Computed values

| compound | symmetry | case | theory | result |
|---|---|---|---|---|
| tetragonal AlInMg₆ | P4/mmm | substitutional Ag on the Mg site (AgMg) (next to 2 Al, 2 In and 8 Mg), 4.17% Ag-doped | HSEsol | average DOS within approximately ±0.4 eV of the Fermi level 0.349 states/eV per atom |
| tetragonal Nb₅Ru₃ | P4/mmm | neutral vacancy on the Ru sublattice (VRu) (site 1 of 2), 32-atom simulation cell | r2SCAN | average outward displacement of the defect's nearest neighbors -0.062 Å; max. displacement of host atoms 0.116 Å |
| orthorhombic GaIn₂N₅Sc₂ | Immm | (010) surface plane, d_slab = 4.6 Å | r2SCAN | computed smallest direct gap 1.302 eV |
| tetragonal Bi₄CdK₄Sr₃ | I-42m | - | PBEsol | transverse elastic wave velocity in the polycrystal 1.260 km s⁻¹; Debye temperature from elastic constants 120.9 K |
| tetragonal Pt₄Ta₃ | I4/mmm | (110) surface plane, d_slab = 11.9 Å | PBEsol | surface energy per unit area 2.08 J/m2 |
| orthorhombic RhSc₃ | Pnma | substitutional Ti on the Sc site (TiSc) (12-fold site), substituted fraction x = 1/24 | SOGGA | average DOS within approximately ±0.4 eV of the Fermi level 1.036 states/eV per atom |
| tetragonal AlCoY₂ | P4/mmm | - | r2SCAN | computed band gap 0.00 eV |
| Hf4O3N2 | C2/m | - | MACE-MPA-0 (machine-learned potential) | K0 116 GPa |